According to GGA-PBEsol, LiBSiO4 (I-4) (+1.6% (001) biaxial strain) has a strain energy of 1.827 meV/atom and an average in-plane stress (σ_xx + σ_yy)/2 (tensile > 0) of 2.264 GPa. At the revTPSS level, the gallium aluminum arsenide GaAlAs2 (P3m1) (+1.2% uniaxial strain parallel to [0001]) shows a strain energy of 1.385 meV/atom and a tension-positive uniaxial stress of 1.644 GPa.